CH$_3$CH(CH$_3$)C(CH$_3$)CH$_3$ on Ru(10-11) | r²SCAN+rVV10//rev-vdW-DF2 (remark: the same calculation in rev-vdW-DF2 missed its lab check) | formation energy relative to CH$_4$(g) and H$_2$(g): 3.16 eV